{"compound": "InNb6Te8", "space_group": "P-6", "method": "DFT-r2SCAN", "EFG Vzz (In) [×10²¹ V/m²]": -6.05, "(Vxx − Vyy)/Vzz at the In site": 0.00, "absolute value of eQV_zz/h at the indium nucleus [MHz]": 113, "highest In NQR frequency [MHz]": 18.8}
{"compound": "NiPtBi", "space_group": "P-3m1", "method": "r2SCAN+rVV10", "magnitude of the Ni spin magnetic moment with spin-orbit coupling [μB]": 0.40, "net spin magnetisation including spin-orbit coupling [μB per formula unit]": 0.37}
{"compound": "Y6Rh2Te3S", "space_group": "C2/m", "method": "r2SCAN+rVV10", "yttrium 4d occupation number per atom": 2.0, "centre of gravity of the occupied Y 4d states with respect to the Fermi energy [eV]": -2.81, "rhodium 4d occupation number per atom": 8.5, "centre of gravity of the occupied Rh 4d states with respect to the Fermi energy [eV]": -2.56, "tellurium 5s occupation number per atom": 1.7, "centre of gravity of the occupied Te 5s states with respect to the Fermi energy [eV]": -12.05}
{"compound": "PtAg6Au", "space_group": "P4/mmm", "method": "DFT-r2SCAN", "platinum 5d density of states at the Fermi energy per eV per platinum atom": 0.21, "silver 4d density of states at the Fermi energy per eV per silver atom": 0.037, "gold 5d density of states at the Fermi energy per eV per gold atom": 0.043}
{"compound": "KOsF8", "space_group": "P4/nmm", "method": "DFT-r2SCAN", "maximum sphere-projected spin moment [μB]": 0.47}
{"compound": "Ca5AuPb4", "space_group": "P4/mmm", "method": "DFT-r2SCAN", "interband part of Im ε(ω) at a photon energy of 3 eV": 7.9, "interband part of Im ε(ω) at a photon energy of 5 eV": 5.9}
{"compound": "C4H14N2O10Te2V2", "space_group": "P-1", "method": "r2SCAN+U+rVV10", "stiffness coefficient c45 [GPa]": 4.0, "stiffness coefficient c46 [GPa]": -3.2, "stiffness coefficient c56 [GPa]": -4.6}
{"compound": "LiMoO2(AsO4)", "space_group": "P2_1", "method": "r2SCAN shifted to the HSE06 gap", "refractive index extrapolated to infinite wavelength": 1.95, "ε_inf": 3.81, "refractive index n (λ = 589 nm)": 2.00, "static electronic birefringence": 0.107, "Δn at 589 nm": 0.114, "Abbe number": 26}